When the (001) surface of alpha-cristobalite SiO2 [P41212] (5.2 Å film) is calculated with LDA, the ionization energy is 8.02 eV. In the lab, SiO2 (amorphous) shows an ionisation energy of 9.4 eV.

When the (110) surface of CuInTe2 [I-42d] (6.7 Å film) is calculated with PBE, the ionization energy is 4.84 eV.

We ran PBE on the ferroelectric lithium niobate (11-20) surface (thickness t = 5.2 Å) and found that its ionization energy is 6.32 eV.

When a two-dimensional (2D) nanosheet of matlockite-type bismuth oxyiodide (2L) is calculated with LAK, the ionization energy is 6.57 eV.